Zr<sub>2</sub>Pt<sub>2</sub>Si<sub>3</sub>Ge (Pmm2) / DFT (LDA) / mean bond length at the Ge site for 8-fold coordination: 2.704 angstrom